| Crystal | Symmetry | System | Method | Remark | E_surf [J/m²] |
|---|---|---|---|---|---|
| monoclinic ZnMnSi2O6 | C2/c | (13-1) face | r2SCAN+U | - | 1.06 |
| hexagonal Ti2IrAl3 | P6_3/mmc | (10-10) face | r2SCAN meta-GGA | - | 1.65 |
| cubic LiMgPdSb | F-43m | (111) face | DFT (PBEsol) | - | 0.71 |
| H-phase Ti2CS | - | (10-12) face | r2SCAN+rVV10 | - | 2.40 |
| orthorhombic Ca5In2Sb6 | Pbam | (010) face | r2SCAN+rVV10 | may be polar | 0.79 |
| YCu4Si2 | Cmmm | (041) surface | r2SCAN meta-GGA | - | 1.41 |
| monoclinic Mg2GeSiN4 | Pc | (001) face | r2SCAN meta-GGA | - | 2.02 |
| Cu8AlSi2 | P-3m1 | (01-13) surface | r2SCAN meta-GGA | - | 1.29 |
| Pb2WO5 | C2/m | (20-1) surface | r2SCAN+rVV10 | - | 0.53 |
| monoclinic RhSnS | P2_1/c | (001) face | r2SCAN meta-GGA | - | 0.93 |
| ZrNbO4 | C2/m | (001) surface | r2SCAN meta-GGA | - | 0.85 |
| tetragonal Sc2AgAl | P4/mmm | (110) face | r2SCAN+rVV10 | - | 1.51 |